rev-vdW-DF2 gives Br transfer from adsorbed SiBrI to the Mo/Si-terminated tetragonal MoSi2(110) surface to give SiI* and Br* (remark: this method missed its lab check; no saddle, as the path falls straight to the products) a barrier along the proposed path, relative to the adsorbed reactant of 0.00 eV.
r2SCAN predicts that a Ga atom (bonded to 4 O; 3.23 Å from the defect) at an O vacancy holding one H (charge +1; as H on metal; the missing O was bonded to 1 In, 1 Ga and 1 Zn; nearest metals Ga at 1.7 Å, In at 2.0 Å, Zn at 3.2 Å, Ga at 3.2 Å and In at 3.7 Å) in amorphous indium gallium zinc oxide with an atomic ratio of In:Ga:Zn = 3:2:1 (remark: not checked against measurements; a learned potential made the glass; includes a lasting rearrangement of the glass; without the cell's charged background, about 0.2 eV higher per unit of positive charge; with the core hole its sign may differ) has a Ga 1s binding energy shift without final-state effects, relative to the Ga average in the defect-free film of -0.55 eV and a Ga 1s BE shift (initial state only, same atom, defective minus pristine) of -0.42 eV.
r2SCAN gives a free-standing 1.52 nm diameter [100] nanowire of OsSi in Pm-3m (42 atoms per repeat, as Os21Si21) (remark: this method missed its lab check on elements' work functions) a work function of 4.75 eV.
r2SCAN+rVV10 gives a single Mg adatom on Al(100) a d_min(adatom–Al) at the lowest-energy adsorption site of 2.78 Å, a height h at the preferred adsorption site, above the top atom of the clean surface of 1.79 Å and an absolute value of the Hirshfeld-projected spin moment on the adatom, most stable site of 0.00 μB.
r2SCAN+rVV10 predicts that SiH2Cl2 on the P-dimer-terminated InP(100)-(2×2) surface with one H on each dimer (coverage 0.72 per nm², intact) (remark: not checked against measurements; at best metastable, as a reacted form is lower in r2SCAN+rVV10) has an E_ads (negative for stable adsorption) of -0.50 eV.
harmonic transition-state theory on r2SCAN+rVV10//rev-vdW-DF2 gives the reaction SiH3N(CH3)2* → N(CH3)2* + SiH3* on Ru/Si-terminated CsCl-type RuSi(110) precovered with 2.1 tmm per nm² (0.97 nm² cell, tmm: trimethylenemethane) (remark: the same calculation in rev-vdW-DF2 missed its lab check on clean surfaces' barriers; the layer rearranges into a higher form than its reference, and a lower one may exist; only an estimate, as no saddle converged; may be too fast, as any rise to the separated fragments isn't counted) a log10 of the reactive uptake coefficient at 300 °C, excluding site blocking by the layer of -3.5.
harmonic transition-state theory on r2SCAN+rVV10//rev-vdW-DF2 predicts that the elementary step HCHO* → CH2* + O* on I-covered Mo(110) with 6.2 preadsorbed I atoms per nm² (1.12 nm² cell) (remark: the same calculation in rev-vdW-DF2 missed its lab check on clean surfaces' barriers; any barrier to entering the layer is left out) has a log10 of the reactive uptake coefficient at 300 °C, excluding site blocking by the layer of 0.0.
r2SCAN+rVV10 gives the band of the symmetric N-C stretch of CH3 bonded to N (one mode per cell) at the reacting site before the step NMe2* → MeN=CH2* + H* (earlier: NMe2 is adsorbed alone) on clean Ru(0001) (1.0 nm² cell) (remark: not checked against measurements) an infrared band strength per cell for out-of-plane polarisation of 5.9 km/mol.
HSE06 gives As substituting for Ga near the interface between Al2O3 and As-terminated GaAs(001) (5.2 Å into the GaAs from interface 2, the lower As-terminated (001) face of GaAs against Al2O3, at a site bonded to 4 As) (remark: one site in one model; this method missed its lab check) an Et − Ev (+2/+1), GaAs of 0.32 eV, a (+2/+1) charge transition level below the CBM of GaAs of 0.93 eV, a (+2/+1) charge transition level above the a-Al2O3 VBM of 3.99 eV, an EC − Et (+2/+1, a-Al2O3) of 1.44 eV, an Et − Ev (+1/0), GaAs of 0.63 eV and a (+1/0) charge transition level below the CBM of GaAs of 0.62 eV.
rev-vdW-DF2//r2SCAN+rVV10 predicts that the ligand transfer F* + AlCl(CH3)2 → CH3* + AlFCl(CH3), which hands CH3 to a top Al atom (originally bonded to 6 F; already with 2 CH3 in place of as many F) on α-AlF3(01-12) at the hexacoordinated surface site (1.92 nm² cell) (remark: not checked against measurements; other bonds change too) has an energy of the separated products relative to the separated reactants of 0.58 eV, a ΔE_rxn (separated reactants → adsorbed products, before desorption) of -1.42 eV and a desorption energy of the product molecule of 2.00 eV.
rev-vdW-DF2 gives the reaction NiCp2* → Ni(Cp)* + (Cp)* on Ni/Si-terminated NiSi(111) precovered with 3.9 I per nm² (1.54 nm² cell) (remark: this method missed its lab check on clean surfaces' barriers; the layer rearranges into a higher form than its reference, and a lower one may exist; DFT didn't follow the whole path) a reaction barrier measured from the adsorbed reactant of 1.21 eV.
RPBE at r2SCAN's lattice gives the (As_Si + Cl_C) complex in 4H-SiC (4H polytype, charge +2, Cs symmetry, atom: the defect's Cl, with 3 Si and 1 As as neighbours) an ωE (stiffest axis, all other atoms clamped) of 298 cm^-1.